Relaxed structures from a DFT study of the reaction AlH(CH3)2* → AlH(CH3)* + CH3* on Al/Ni-terminated NiAl(110) precovered with 3.2 CH2CHCH2 per nm²

They can include metastable forms and reference structures, such as a clean host or a free molecule. Learned potentials proposed many of the starting structures, and made any amorphous part.

A slab (Al32C9H15Ni32), relaxed in rev-vdW-DF2 with the first 32 atoms held:
88
Lattice="9.9787 0 0 -3.3262 9.408 0 0 0 22.5" pbc="T T F"
Ni 0 0 6
Al 2.495 0 6
Ni 4.989 0 6
Al 7.484 0 6
Al -0.832 2.352 6
Ni 1.663 2.352 6
Al 4.158 2.352 6
Ni 6.652 2.352 6
Ni -1.663 4.704 6
Al 0.832 4.704 6
Ni 3.326 4.704 6
Al 5.821 4.704 6
Al -2.495 7.056 6
Ni 0 7.056 6
Al 2.495 7.056 6
Ni 4.989 7.056 6
Al 0.832 1.176 8.037
Ni 3.326 1.176 8.037
Al 5.821 1.176 8.037
Ni 8.316 1.176 8.037
Ni 0 3.528 8.037
Al 2.495 3.528 8.037
Ni 4.989 3.528 8.037
Al 7.484 3.528 8.037
Al -0.832 5.88 8.037
Ni 1.663 5.88 8.037
Al 4.158 5.88 8.037
Ni 6.653 5.88 8.037
Ni -1.663 8.232 8.037
Al 0.832 8.232 8.037
Ni 3.326 8.232 8.037
Al 5.821 8.232 8.037
Ni -0.003 0.008 10.039
Al 2.506 0.002 9.982
Ni 1.669 2.333 9.989
Al -0.825 2.359 9.986
Al -2.49 7.07 10.034
Ni 1.679 9.395 10.016
Al 4.169 2.369 10.065
Ni 6.664 2.414 10.13
Al 0.832 4.724 10.081
Ni 3.293 4.695 10.063
Al 5.776 4.68 10.067
Ni 8.3 4.696 10.092
Ni 0.002 7.003 10.119
Al 2.492 7.055 10.122
Ni 4.986 7.117 10.101
Al 4.144 9.402 10.075
Ni 3.281 1.135 11.924
Ni 8.37 1.246 11.872
Ni -0.032 3.466 11.899
Ni 6.611 5.886 11.863
Ni -1.607 8.329 11.888
Al 5.78 1.173 12.029
Al 4.139 5.885 12.025
Al 0.826 8.262 12.046
Al 2.429 3.477 12.066
Al 0.844 1.204 12.167
Ni 4.876 3.518 12.209
Ni 1.643 5.828 12.205
Al -0.933 5.902 12.215
Ni 3.327 8.314 12.203
Al 5.933 8.258 12.228
Al 7.519 3.534 12.303
C 5.642 3.029 14.248
C 4.539 3.9 14.242
C 1.698 5.286 14.236
C 0.765 6.339 14.238
C 4.108 7.97 14.22
C 3.26 9.103 14.158
H 7.084 0.655 14.338
C 7.03 3.476 14.328
C -0.679 6.127 14.26
C 5.572 8.082 14.263
H 5.418 1.977 14.447
H 1.311 4.287 14.468
H 3.655 7.03 14.546
H 1.138 7.344 14.465
H 3.578 3.484 14.55
H 4.722 4.929 14.568
H 2.686 5.48 14.646
H -1.261 6.979 14.63
H 2.26 9.037 14.597
H 7.117 4.496 14.726
H -0.963 5.187 14.748
H 6.079 7.196 14.666
H 7.708 2.787 14.848
H 5.934 8.996 14.756
